r2SCAN predicts that HfNiRhAl (F-43m) has a magnitude of m_s(Ni) with SOC of 0.47 μ_B.

r²SCAN+rVV10 gives Li2Tl2NpSe4 (C2/m) a magnitude of m_s(Np) with SOC of 2.89 μ_B.

r²SCAN+rVV10 gives ZnMnTe2 (R3m) a magnitude of m_s(Mn) with SOC of 4.31 μ_B.

r²SCAN+U predicts that Ra2V3HP6O22 (P-1) has a magnitude of m_s(V) with SOC of 1.53 μ_B and a spin contribution to the total magnetic moment with SOC of 6.00 μB per formula unit.

r²SCAN+rVV10 predicts that KCeHg2Br8 (P-1) has a magnitude of m_s(Ce) with SOC of 1.00 μ_B and a spin contribution to the total magnetic moment with SOC of 0.99 μB per formula unit.

r2SCAN predicts that Hf6CoRh5 (Cmmm) has a magnitude of m_s(Co) with SOC of 1.63 μ_B.

r²SCAN+rVV10 gives Cs2NpCl4F2 (C2/m) a magnitude of m_s(Np) with SOC of 2.37 μ_B and a spin contribution to the total magnetic moment with SOC of 2.87 μB per formula unit.

r2SCAN gives Ti4Pt5Al (P4/mmm) a magnitude of m_s(Ti) with SOC of 0.50 μ_B.

r²SCAN+rVV10 gives Cu3(TeO3)2Br2 (C2/m) a magnitude of m_s(Cu) with SOC of 0.60 μ_B.

r²SCAN+U predicts that CuZnIrO4 (Imma) has a magnitude of m_s(Cu) with SOC of 0.65 μ_B.

r²SCAN+U+rVV10 gives TlPbVCl6 (P312) a magnitude of m_s(V) with SOC of 1.76 μ_B and a spin contribution to the total magnetic moment with SOC of 2.00 μB per formula unit.

r²SCAN+U predicts that FeHfTaO6 (P4_2nm) has a magnitude of m_s(Fe) with SOC of 4.05 μ_B.

r2SCAN predicts that Mn2NiPt5 (Pbam) has a magnitude of m_s(Mn) with SOC of 3.95 μ_B, a magnitude of m_s(Ni) with SOC of 0.98 μ_B, a magnitude of m_s(Pt) with SOC of 0.24 μ_B and a spin contribution to the total magnetic moment with SOC of 9.93 μB per formula unit.

r2SCAN predicts that CaCrOTe2 (C2/m) has a magnitude of m_s(Te) with SOC of 0.17 μ_B.

r²SCAN+rVV10 gives La4SnBi2 (I-42d) a magnitude of m_s(La) with SOC of 0.19 μ_B and a spin contribution to the total magnetic moment with SOC of 1.77 μB per formula unit.

r2SCAN gives CrRh4Ir (Cmmm) a magnitude of m_s(Cr) with SOC of 2.45 μ_B, a magnitude of m_s(Rh) with SOC of 0.31 μ_B, a magnitude of m_s(Ir) with SOC of 0.27 μ_B and a spin contribution to the total magnetic moment with SOC of 1.05 μB per formula unit.

r²SCAN+U gives ZnTiW(PO4)3 (R3c) a magnitude of m_s(W) with SOC of 1.36 μ_B and a spin contribution to the total magnetic moment with SOC of 2.96 μB per formula unit.

r²SCAN+U gives Na2InPuI6 (R3) a magnitude of m_s(Pu) with SOC of 4.77 μ_B and a spin contribution to the total magnetic moment with SOC of 4.86 μB per formula unit.

r2SCAN gives Li4YNp3Se8 (R-3m) a magnitude of m_s(Np) with SOC of 3.59 μ_B and a spin contribution to the total magnetic moment with SOC of 11.64 μB per formula unit.

r2SCAN predicts that TiIr5Ga4 (P4/mmm) has a magnitude of m_s(Ir) with SOC of 0.09 μ_B.

r²SCAN+U+rVV10 predicts that TlCaFeCl5 (C2/c) has a magnitude of m_s(Fe) with SOC of 3.51 μ_B.

r2SCAN predicts that CuPtO2 (Pmmm) has a magnitude of m_s(Cu) with SOC of 0.42 μ_B.

r2SCAN predicts that Pu (plutonium) (P6_3/mmc) has a magnitude of m_s(Pu) with SOC of 4.74 μ_B.

r2SCAN gives TiFeCo2Ir2Ga2 (P-4m2) a magnitude of m_s(Ti) with SOC of 0.18 μ_B, a magnitude of m_s(Fe) with SOC of 3.16 μ_B, a magnitude of m_s(Co) with SOC of 1.54 μ_B, a magnitude of m_s(Ir) with SOC of 0.21 μ_B and a spin contribution to the total magnetic moment with SOC of 6.00 μB per formula unit.